According to GGA-PBEsol, Ga5P2As3 [Cm] (+4.5% uniaxial strain along [100]) has a direction-averaged hole mass m_h (harmonic mean) of 0.105 m_0, an elastic strain energy of 17.38 meV atom⁻¹ and a σ_uniaxial (tensile > 0) of 5.756 GPa.
At the GGA-PBEsol level, HfSnSi₂O₈ [P3] (under 4 GPa) shows a direction-averaged hole mass m_h (harmonic mean) of 2.674 m_0.
At the GGA-PBEsol level, NaLiB2F8 [Amm2] (+0.5% biaxial strain in the (010) plane) (remark: doubtful) shows a direction-averaged hole mass m_h (harmonic mean) of 6.088 m_0.
At the GGA-PBEsol level, Zn2STe [R3m] (+1.6% biaxial strain in the (0001) plane) shows a direction-averaged hole mass m_h (harmonic mean) of 0.192 m_0, an elastic strain energy of 3.997 meV atom⁻¹ and an average in-plane stress (tensile positive) of 1.804 GPa.
According to r²SCAN, barium calcium titanium oxide (BaCaTi₂O₆) [P4/mmm] (uniaxial ε_[110] = +1.6%, ε_⊥ = 0) (remark: doubtful) has a direction-averaged hole mass m_h (harmonic mean) of 1.224 m_0.
At the GGA-PBE level, Mg4PbSiO8 [F-43m] (+3% biaxial strain in the (111) plane) (remark: doubtful) shows a direction-averaged hole mass m_h (harmonic mean) of 2.403 m_0.
At the rev-vdW-DF2 level, magnesium tin oxide (MgSnO₂) [P4mm] shows a direction-averaged hole mass m_h (harmonic mean) of 1.719 m_0.
According to GGA-PBEsol, SiO2 [Cc] (-4.5% uniaxial strain along [100]) (remark: doubtful) has a direction-averaged hole mass m_h (harmonic mean) of 2.086 m_0.